dissociation of an isolated BHF molecule into BF and H⁻ upon capture of a free electron
functional: CCSD(T)//ωB97X-D3(BJ)
remark: not checked against measurements
minimum energy thermochemically required for the reaction at 0 K: 1.23 eV

gas-phase dissociative ionization e⁻ + WO2Me2 → W(O)Me2 + O⁺ + 2 e⁻
functional: CCSD(T)//ωB97X-D3(BJ)
remark: not checked against measurements; a large triples correction; a ground state's spin is unsure
minimum energy thermochemically required for the reaction at 0 K: 21.25 eV